formula; symmetry; system; method; remark; result
Na2KP; Pmmn; +1.5% biaxial strain in the (001) plane; DFT-r2SCAN; -; computed lowest direct band-gap energy E_dir 0.744 eV
GaIn5As2P4; C2; -; HISS; -; "computed lowest direct band-gap energy E_dir 1.651 eV; directional harmonic mean hole mass ⟨1/mh*⟩⁻¹ 0.181 mₑ"
Au2SiSe3; Cc; -; DFT-HSE06; -; computed lowest direct band-gap energy E_dir 2.043 eV
MgZnS2; I-42d; +2% uniaxial strain along [110]; MS1; -; computed lowest direct band-gap energy E_dir 3.388 eV
Cu2SnBr6; R-3; at 4 GPa; DFT (LDA); -; computed lowest direct band-gap energy E_dir 0.429 eV
ZnMg5O6; P4/mmm; +1% biaxial strain in the (001) plane; DFT-HSE06; -; computed lowest direct band-gap energy E_dir 5.447 eV
CuKTe; Cmcm; -; HSE03; doubtful: it relaxed to a cell whose proportions differ from the given one's by over 8%; "computed lowest direct band-gap energy E_dir 2.924 eV; directional harmonic mean hole mass ⟨1/mh*⟩⁻¹ 1.075 mₑ"
Sr4PBiO; I4mm; -; PBEsol+D3; -; computed lowest direct band-gap energy E_dir 1.082 eV